Simulation summary

O interstitial at a (101) twin boundary in C54-phase TiSi2, 1.24 solute atoms per nm², with a the shortest axis and c the longest / PBEsol + Landauer transport (remark: the same calculation in r2SCAN missed its lab check on pure metals' clean boundaries; may not be converged) / added area-specific resistance vs. the undoped boundary 0.133 fΩ m² / specific resistance 1.10 fΩ m² / R̄ 41.5 % / Landauer conductance divided by cross-sectional area 0.3762 ×10¹⁵ S/m²
Cl-decorated Σ5 (310)[001] symmetric tilt GB in face-centred cubic Ir, substituting for Ir, 4.28 solute atoms per nm² / PBEsol + SOC + Landauer transport (remark: the same calculation in r2SCAN missed its lab check on pure metals' clean boundaries; the solute changed the boundary's structure; the functionals differ widely on the added resistance; may not be converged) / added area-specific resistance vs. the undoped boundary 0.075 fΩ m² / specific resistance 0.901 fΩ m² / R̄ 63.7 % / Landauer conductance divided by cross-sectional area 0.7070 ×10¹⁵ S/m²
Mo at the symmetric (10-11)[1-210] tilt GB in Ru (hcp), substituting for Ru, 7.6 solute atoms per nm² / r²SCAN + Landauer transport (remark: this method missed its lab check on pure metals' clean boundaries; may not be converged) / added area-specific resistance vs. the undoped boundary 0.159 fΩ m² / specific resistance 0.444 fΩ m² / R̄ 41.9 % / Landauer conductance divided by cross-sectional area 0.9442 ×10¹⁵ S/m²
interstitial fluorine in the Σ9 (221)[1-10] symmetrical tilt boundary of CsCl-structured NiAl, 4.06 solute atoms per nm² / PBEsol + Landauer transport (remark: the same calculation in r2SCAN missed its lab check on pure metals' clean boundaries; a lower structure may exist; may not be converged) / added area-specific resistance vs. the undoped boundary 0.45 fΩ m² / specific resistance 1.51 fΩ m² / R̄ 61.7 % / Landauer conductance divided by cross-sectional area 0.4082 ×10¹⁵ S/m²
Ti at the Σ3 (112)[1-10] symmetric tilt grain boundary in fcc Al, substituting for Al, 2.56 solute atoms per nm² / PBEsol + Landauer transport (remark: the same calculation in r2SCAN missed its lab check on pure metals' clean boundaries; the solute changed the boundary's structure; may not be converged) / added area-specific resistance vs. the undoped boundary 0.279 fΩ m² / specific resistance 0.574 fΩ m² / R̄ 46.2 % / Landauer conductance divided by cross-sectional area 0.8045 ×10¹⁵ S/m²
Si at the Σ3(110) twist GB in bcc Mo, substituting for Mo, 2.37 solute atoms per nm² / LAK + Landauer transport (remark: the same calculation in r2SCAN missed its lab check on pure metals' clean boundaries; may not be converged) / added area-specific resistance vs. the undoped boundary 0.212 fΩ m² / specific resistance 1.00 fΩ m² / R̄ 52.7 % / Landauer conductance divided by cross-sectional area 0.5256 ×10¹⁵ S/m²
C at the Σ3 (112) symmetric tilt boundary with a [1-10] tilt axis in fcc copper, interstitial, 6.39 solute atoms per nm² / r²SCAN + Landauer transport (remark: this method missed its lab check on pure metals' clean boundaries; the solute changed the boundary's structure; may not be converged) / added area-specific resistance vs. the undoped boundary 0.474 fΩ m² / specific resistance 0.579 fΩ m² / R̄ 39.5 % / Landauer conductance divided by cross-sectional area 0.6820 ×10¹⁵ S/m²
Ni substituting for Si at the asymmetric 104° grain boundary (2 -3 5)/(-1 0 -1) in MnP-type NiSi, lowest arrangement found, 1.58 antisite atoms per nm² / r²SCAN + Landauer transport (remark: this method missed its lab check on pure metals' clean boundaries; includes any change in the boundary's own structure; may depend on the cell's size; may not be converged) / added area-specific resistance vs. the undoped boundary 0.004 fΩ m²
Si substituting for Al at the Σ3 (112)[1-10] symmetric tilt grain boundary in CsCl-type RuAl, 4.59 solute atoms per nm² / LAK + Landauer transport (remark: the same calculation in r2SCAN missed its lab check on pure metals' clean boundaries; the solute hardly binds there; the solute's site lies off the boundary plane; may not be converged) / added area-specific resistance vs. the undoped boundary 0.065 fΩ m² / specific resistance 0.761 fΩ m² / R̄ 50.9 % / Landauer conductance divided by cross-sectional area 0.6690 ×10¹⁵ S/m²
Cu at the Σ5 (310)[001] symmetric tilt grain boundary in fcc Rh, substituting for Rh, 1.09 solute atoms per nm² / LAK + Landauer transport (remark: the same calculation in r2SCAN missed its lab check on pure metals' clean boundaries; may not be converged) / added area-specific resistance vs. the undoped boundary 0.018 fΩ m² / specific resistance 0.521 fΩ m² / R̄ 55.4 % / Landauer conductance divided by cross-sectional area 1.063 ×10¹⁵ S/m²
interstitial C at the Σ3 (112)[1-10] symmetric tilt grain boundary in fluorite CoSi2, 0.96 solute atoms per nm² / LAK + Landauer transport (remark: the same calculation in r2SCAN missed its lab check on pure metals' clean boundaries; may not be converged) / added area-specific resistance vs. the undoped boundary 0.040 fΩ m² / specific resistance 1.84 fΩ m² / R̄ 59.8 % / Landauer conductance divided by cross-sectional area 0.3244 ×10¹⁵ S/m²
Co-substituted (112)[1-10] STGB (Mo site) of C11b MoSi2, 1.22 solute atoms per nm² / r²SCAN + Landauer transport (remark: this method missed its lab check on pure metals' clean boundaries; may not be converged; sensitive to the cell, as the crystal has few channels) / added area-specific resistance vs. the undoped boundary 1.8 fΩ m² / specific resistance 16.7 fΩ m² / R̄ 68.4 % / Landauer conductance divided by cross-sectional area 0.04104 ×10¹⁵ S/m²
Zn_Cu substitution at the (101)[010] STGB in θ-CuAl2, 4.34 solute atoms per nm² / PBEsol + Landauer transport (remark: the same calculation in r2SCAN missed its lab check on pure metals' clean boundaries; a lower structure of the clean boundary exists; the solute hardly binds there; the solute's site lies off the boundary plane; may not be converged) / added area-specific resistance vs. the undoped boundary 0.051 fΩ m² / specific resistance 0.689 fΩ m² / R̄ 41.1 % / Landauer conductance divided by cross-sectional area 0.5961 ×10¹⁵ S/m²
Ni at the Σ3 (111)[1-10] symmetric tilt grain boundary in bcc W, interstitial, 1.44 solute atoms per nm² / r²SCAN + Landauer transport (remark: this method missed its lab check on pure metals' clean boundaries; may not be converged) / added area-specific resistance vs. the undoped boundary -0.24 fΩ m² / specific resistance 1.23 fΩ m² / R̄ 51.1 % / Landauer conductance divided by cross-sectional area 0.4143 ×10¹⁵ S/m²